Computed values

| crystal | space group | case | functional | result | expt. |
|---|---|---|---|---|---|
| Be<sub>3</sub>CdO<sub>4</sub> | Pm | In<sub>Cd</sub>, site fraction 1/4 | DFT (PBEsol) | lattice parameter a 4.553 angstrom; cell parameter along the b axis 2.826 angstrom; unit-cell edge length c 5.955 angstrom; mean distance between the dopant and its 4 nearest neighbours 2.176 angstrom; atomic volume change ΔΩ/Ω<sub>0</sub> 1.127 % | - |
| WMo<sub>3</sub>STe<sub>7</sub> | P3m1 | - | rev-vdW-DF2 | lattice parameter a 3.488 angstrom; unit-cell edge length c 27.69 angstrom | - |
| Ta<sub>2</sub>NbC<sub>3</sub> | P-3m1 | - | DFT (PBE) | lattice parameter a 3.166 angstrom; unit-cell edge length c 7.763 angstrom; theoretical density 12.09 g/cm3; mean NN distance 2.232 angstrom; min. internuclear distance 2.224 angstrom | - |
| TaRu<sub>2</sub>Al | P4/mmm | Ge<sub>Al</sub>, doped with 25% germanium | DFT (PBE) | lattice parameter a 3.114 angstrom; unit-cell edge length c 6.107 angstrom; mean distance between the dopant and its 8 nearest neighbours 2.640 angstrom; atomic volume change ΔΩ/Ω<sub>0</sub> -0.070 % | - |
| NbW2MoSe8 | Pmm2 | S substituting for Se (site 1 of 4), 1 in 16 | r²SCAN+D3(BJ) | lattice parameter a 3.334 angstrom; cell parameter along the b axis 12.87 angstrom; unit-cell edge length c 5.773 angstrom; mean distance between the dopant and its 3 nearest neighbours 2.416 angstrom; atomic volume change ΔΩ/Ω<sub>0</sub> -0.734 % | - |
| MgGeN2 | P3m1 | Ga substituting for Ge, under +1.6% of biaxial strain in the (0001) plane (on the ordered crystal's own axes), 25% Ga | DFT (PBEsol) | lattice parameter a 3.260 angstrom; unit-cell edge length c 5.358 angstrom; average distance from the dopant site to its nearest neighbor 1.857 angstrom; atomic volume change ΔΩ/Ω<sub>0</sub> 0.583 % | - |
| β-InSe | P63/mmc | under +1.5% of biaxial strain in the (0001) plane | PBE+D3(BJ) | lattice parameter a 4.088 angstrom; unit-cell edge length c 16.56 angstrom | unstrained InSe (β, P63/mmc): a = 4, c = 16.62 Å (exfoliated flakes, X-ray diffraction) |
| Al<sub>2</sub>CO | R3m | - | DFT (PBEsol) | lattice parameter a 3.232 angstrom; unit-cell edge length c 15.12 angstrom; theoretical density 2.987 g/cm3; mean NN distance 1.916 angstrom; min. internuclear distance 1.878 angstrom | Al2CO (wurtzite type, P63mc): density = 3.09 g/cm³ (X-ray density, x-ray diffraction) |
| cinnabar (HgS) | P3<sub>2</sub>21 | Tl<sub>Hg</sub>, site fraction 1/12 | PBE+D3(BJ) | lattice parameter a 4.114 angstrom; unit-cell edge length c 9.618 angstrom; mean distance between the dopant and its 2 nearest neighbours 2.756 angstrom; atomic volume change ΔΩ/Ω<sub>0</sub> -0.649 % | - |
| marcasite-type NiAs<sub>2</sub> | - | - | DFT (PBEsol) | lattice parameter a 4.715 angstrom; cell parameter along the b axis 5.755 angstrom; unit-cell edge length c 3.535 angstrom; theoretical density 7.220 g/cm3; mean NN distance 2.329 angstrom; min. internuclear distance 2.329 angstrom | a = 4.79 Å (oP6, on the paper's own axes), density = 7.1 g/cm³ (rammelsbergite) |
| Cs2BiSbO4 | C2 | N substituting for O (next to 1 Sb), 12.5% N | DFT (PBE) | lattice parameter a 8.456 angstrom; cell parameter along the b axis 9.949 angstrom; unit-cell edge length c 5.950 angstrom; average distance from the dopant site to its nearest neighbor 2.015 angstrom; atomic volume change ΔΩ/Ω<sub>0</sub> 1.763 % | - |
| Si<sub>2</sub>CO<sub>6</sub> | C2 | B<sub>C</sub>, site fraction 1/4 | DFT (LDA) | lattice parameter a 7.537 angstrom; cell parameter along the b axis 4.812 angstrom; unit-cell edge length c 5.038 angstrom; mean distance between the dopant and its 4 nearest neighbours 1.444 angstrom; atomic volume change ΔΩ/Ω<sub>0</sub> 1.633 % | - |
| OsAl<sub>2</sub> | I4/mmm | Si<sub>Al</sub>, -1.6% biaxial strain in the (001) plane, 1/32 doping | DFT (PBE) | lattice parameter a 3.133 angstrom; unit-cell edge length c 8.417 angstrom; mean distance between the dopant and its 14 nearest neighbours 2.790 angstrom; atomic volume change ΔΩ/Ω<sub>0</sub> -0.276 % | - |
| HfTi<sub>3</sub>Si<sub>8</sub> | Amm2 | In<sub>Si</sub> (next to 2 Hf, 6 Si and 4 Ti), doped with 12.5% indium | DFT (PBE) | lattice parameter a 7.408 angstrom; cell parameter along the b axis 3.617 angstrom; unit-cell edge length c 14.08 angstrom; mean distance between the dopant and its 12 nearest neighbours 2.912 angstrom; atomic volume change ΔΩ/Ω<sub>0</sub> 5.654 % | - |
| Be<sub>2</sub>Zn<sub>6</sub>S<sub>6</sub>TeSe | Pm | P<sub>S</sub> (site 4 of 6), site fraction 1/12 | DFT (PBEsol) | lattice parameter a 6.610 angstrom; cell parameter along the b axis 3.705 angstrom; unit-cell edge length c 12.76 angstrom; mean distance between the dopant and its 4 nearest neighbours 2.264 angstrom; atomic volume change ΔΩ/Ω<sub>0</sub> -0.405 % | - |
| CoNiAl<sub>2</sub> | Fm-3m | Fe<sub>Co</sub>, site fraction 1/8 | DFT (PBE) | lattice parameter a 5.759 angstrom; mean distance between the dopant and its 8 nearest neighbours 2.490 angstrom; atomic volume change ΔΩ/Ω<sub>0</sub> 0.051 % | - |
| SnGe<sub>2</sub>Se<sub>2</sub>Te | P3m1 | Ga<sub>Sn</sub>, site fraction 1/4 | DFT (PBE) | lattice parameter a 4.095 angstrom; unit-cell edge length c 10.76 angstrom; mean distance between the dopant and its 3 nearest neighbours 2.808 angstrom; atomic volume change ΔΩ/Ω<sub>0</sub> -2.153 % | - |
| Co<sub>4</sub>HfZrSi<sub>4</sub> | P4/mmm | Al<sub>Co</sub>, doped with 25% aluminum | DFT (PBE) | lattice parameter a 3.705 angstrom; unit-cell edge length c 10.19 angstrom; mean distance between the dopant and its 4 nearest neighbours 2.403 angstrom; atomic volume change ΔΩ/Ω<sub>0</sub> 4.024 % | - |
| CdMg<sub>3</sub>SeTe<sub>3</sub> | Pmm2 | - | DFT (PBEsol) | lattice parameter a 4.488 angstrom; cell parameter along the b axis 8.995 angstrom; unit-cell edge length c 6.305 angstrom; theoretical density 4.222 g/cm3; mean NN distance 2.689 angstrom; average bond length from Te to its 4 closest atoms 2.784 angstrom | - |
| In<sub>2</sub>PSb | R-3m | Sn<sub>Sb</sub>, doped with 25% tin | DFT (PBEsol) | lattice parameter a 3.919 angstrom; unit-cell edge length c 21.52 angstrom; mean distance between the dopant and its 6 nearest neighbours 3.069 angstrom; atomic volume change ΔΩ/Ω<sub>0</sub> 0.123 % | - |
| MgPb3O4 | P4mm | - | rev-vdW-DF2 | lattice parameter a 4.016 angstrom | - |
| LaIrSi<sub>3</sub> | I4mm | Ag<sub>Ir</sub>, site fraction 1/5 | DFT (r2SCAN) | lattice parameter a 4.328 angstrom; unit-cell edge length c 9.813 angstrom; mean distance between the dopant and its 5 nearest neighbours 2.543 angstrom; atomic volume change ΔΩ/Ω<sub>0</sub> 1.340 % | - |
| Ru<sub>2</sub>Al<sub>3</sub> | - | slab cut parallel to the (001) plane, ~7 Å thick | DFT (PBE) | lattice parameter a 3.105 angstrom; mean NN distance 2.536 angstrom; out-of-plane distance between the outermost atoms 5.474 angstrom | - |
| TiPdSi2 | Pmc21 | - | DFT (PBEsol) | lattice parameter a 3.728 angstrom; cell parameter along the b axis 4.756 angstrom; unit-cell edge length c 6.524 angstrom; theoretical density 6.043 g/cm3; mean NN distance 2.439 angstrom; min. internuclear distance 2.432 angstrom | - |